DFT results

PET-MAD-S 1.6 (machine-learned potential) run on zinc-blende AlP (F-43m) finished: cell volume per atom = 21 Å³/atom
r2SCAN meta-GGA run on Pb2Sn2TeSSe2 (P4/mmm), 3 + 3 superlattice finished: cell volume per atom = 29 Å³/atom
GGA-PBEsol run on CdHgAs4 (F222), 1 + 1 superlattice finished: cell volume per atom = 25 Å³/atom
DFT-LDA run on TiClF (P6_3/mmc) finished: cell volume per atom = 18 Å³/atom